The (100) surface of MnAl3 (P42/mnm) (9.3 Å film) was studied in PBEsol, where its electronic DOS in a window of about ±0.2 eV centered on the Fermi energy equals 0.527 states/eV per atom, its DOS spin polarization near EF equals -2.96 % and its maximum local spin moment equals 2.576 μB. Zn substituting for Pd (site 3 of 4) in Cr2MnPd9 (P4/mmm) (1 in 36) was studied in EV93 (remark: doubtful), where its net magnetic moment of the simulation cell (spin only) equals 41.71 μB.